Calculations on As3I2NaO4 (#38) (at a pressure of 2 GPa) with DFT-PBEsol yield a harmonic mean of the directional hole effective masses of 0.533 mₑ.
With DFT (r2SCAN), we obtain for KMgBiI6 (P312) (at 3 GPa) (remark: doubtful) a harmonic mean of the directional hole effective masses of 1.408 mₑ.
With DFT (r2SCAN), we obtain for GeInP (#156) a harmonic mean of the directional hole effective masses of 0.069 mₑ and an optical transition energy (median) of 3.621 eV.
Calculations on F6OsRb (#166) with LAK yield a harmonic mean of the directional hole effective masses of 5.649 mₑ and a maximum atom-resolved spin moment of 2.399 Bohr magnetons.
Calculations on cotunnite HfO2 (Pnma) (+3% biaxial strain in the (001) plane) with mTASK (remark: doubtful) yield a harmonic mean of the directional hole effective masses of 0.971 mₑ.
Calculations on Ag2HfS2Se (#12) (uniaxial strain ε = -2% along [010]) with DFT-PBEsol (remark: doubtful) yield a harmonic mean of the directional hole effective masses of 0.515 mₑ.
With DFT (r2SCAN), we obtain for Cs4KP2Rb (#189) a harmonic mean of the directional hole effective masses of 1.696 mₑ.
With GAM, we obtain for GaLuO3 (P2/m) (remark: doubtful) a harmonic mean of the directional hole effective masses of 2.736 mₑ.
Calculations on TiO2(B) (C2/m) (+1% uniaxial strain along [100], other dimensions held) with DFT-PBEsol (remark: doubtful) yield a harmonic mean of the directional hole effective masses of 3.921 mₑ. As measured, unstrained TiO2 (anatase, I41/amd) has a hole mass of 0.8 m_e.
Calculations on CH7P7O4 (Pc) with HSEsol (remark: doubtful) yield a harmonic mean of the directional hole effective masses of 1.352 mₑ.
With rMS-RPBEl, we obtain for Ac2I2Si (#164) ((0001) in-plane biaxial strain of -1%) a harmonic mean of the directional hole effective masses of 0.464 mₑ.
With DFT-PBEsol, we obtain for double perovskite NiO6Sr2W (#87) (remark: doubtful) a harmonic mean of the directional hole effective masses of 0.745 mₑ.
Calculations on AlBr2I (#12) with DFT (LDA) (remark: doubtful) yield a harmonic mean of the directional hole effective masses of 1.704 mₑ.
With DFT (r2SCAN), we obtain for C24H56BiI9N4 (#2) (remark: doubtful: the cell isn't fully relaxed) a harmonic mean of the directional hole effective masses of 2.829 mₑ.
Calculations on Cd3HgSe2Te2 (#38) with DFT (r2SCAN) yield a harmonic mean of the directional hole effective masses of 0.124 mₑ and an optical transition energy (median) of 4.038 eV.
With DFT (r2SCAN), we obtain for Cd3MgPo4 (#215) a harmonic mean of the directional hole effective masses of 0.081 mₑ.
Calculations on CdO6SeSr2 (#225) with DFT (r2SCAN) (remark: doubtful) yield a harmonic mean of the directional hole effective masses of 1.286 mₑ.
With DFT-PBEsol, we obtain for HgTe3Zn2 (#1) (uniaxial strain ε = -1.2% along [001]) (remark: doubtful: the gap is so narrow that the bands may be inverted) a harmonic mean of the directional hole effective masses of 0.296 mₑ.
With r2SCAN+D3(BJ), we obtain for C6H13ClN2 (#36) (at a pressure of 1 GPa) (remark: doubtful: two programs disagree under rVV10) a harmonic mean of the directional hole effective masses of 6.391 mₑ.
Calculations on HgMgTe3Zn (#44) (+3.6% shear deformation between [010] and [001]) with MS-B86bl yield a harmonic mean of the directional hole effective masses of 0.215 mₑ.
With vdW-DF-cx, we obtain for CdHfN2 (#141) a harmonic mean of the directional hole effective masses of 0.580 mₑ.
With rev-vdW-DF2, we obtain for F3PS (#62) (remark: doubtful) a harmonic mean of the directional hole effective masses of 1.705 mₑ.
Calculations on Br2Cl4Rb2Te (#139) (uniaxial strain ε = +0.8% along [110]) with DFT (r2SCAN) yield a harmonic mean of the directional hole effective masses of 1.301 mₑ, an energy difference ΔE with respect to the unstrained lattice of 0.054 meV atom⁻¹ and a σ_uniaxial (tensile > 0) of 0.122 GPa.
With DFT-PBEsol, we obtain for GeO2S2Sr2 (#12) (remark: doubtful) a harmonic mean of the directional hole effective masses of 1.106 mₑ.
Calculations on Br2Cl4HfRb2 (#12) with hybrid DFT (HSE06) (remark: doubtful) yield a harmonic mean of the directional hole effective masses of 1.693 mₑ.
Calculations on NiO2Zn (#47) with hybrid DFT (HSE06) (remark: doubtful) yield a harmonic mean of the directional hole effective masses of 0.837 mₑ.
Calculations on AlAs3Ga4Sb2 (#44) with DFT (r2SCAN) yield a harmonic mean of the directional hole effective masses of 0.111 mₑ.
With DFT-PBEsol, we obtain for KAgCdS2 (P2/c) a harmonic mean of the directional hole effective masses of 0.956 mₑ.
Calculations on As4S3Se2 (#15) (uniaxial strain ε = -3.6% along [100]) with r2SCAN+D3(BJ) yield a harmonic mean of the directional hole effective masses of 0.384 mₑ, an optical transition energy (median) of 3.943 eV, an energy difference ΔE with respect to the unstrained lattice of 7.185 meV atom⁻¹ and a σ_uniaxial (tensile > 0) of -2.565 GPa.
Calculations on normal spinel Mg2O4Sn with LAK yield a harmonic mean of the directional hole effective masses of 0.874 mₑ.
Calculations on Hf4S7Se3Sn (#156) with rev-vdW-DF2 yield a harmonic mean of the directional hole effective masses of 0.310 mₑ.
Calculations on Br3CF3Si (#12) with vdW-DF-C09 (remark: doubtful) yield a harmonic mean of the directional hole effective masses of 2.173 mₑ.